Simulation summary

Calculations on an In atom (bonded to 5 O; 3.90 Å from the defect) at an O vacancy holding two H (charge 0; as two H on metals; the missing O was bonded to 2 Ga and 2 Zn; nearest metals Ga at 1.8 Å, Zn at 2.1 Å, Ga at 2.7 Å, Zn at 2.7 Å and Zn at 3.6 Å) in a-InGaZnO$_4$ at a low density of 5.24 g/cm³ with DFT-r2SCAN (remark: such values missed their lab check, which had only other elements; a learned potential made the glass; includes a lasting rearrangement of the glass) yield a C_Q(¹¹⁵In) of 160 MHz and an asymmetry η$_Q$ of the quadrupole coupling tensor of 0.52.